Computed values

LDA predicts that IrPdSi2 (P21/m) (remark: doubtful: it includes the strain energy of another functional's geometry) has a heat of formation of -0.7 eV atom⁻¹. r2SCAN+D3(BJ)-ATM predicts that Bi substituting for Zr (site 1 of 4) in HfZr4Se7Te3 (P3m1) (25% Bi) has an average DOS within approximately ±0.4 eV of the Fermi level of 0.238 states/eV per atom. vdW-DF predicts that an ultrathin sheet of CoCrS2Br2 (P21/m) (1 layer) has an EA of 5.5 eV. HSEsol predicts that substitutional Zr on the La site (ZrLa) in LaAg4Zn (F-43m) (1 in 4) has an average DOS within approximately ±0.4 eV of the Fermi level of 0.391 states/eV per atom.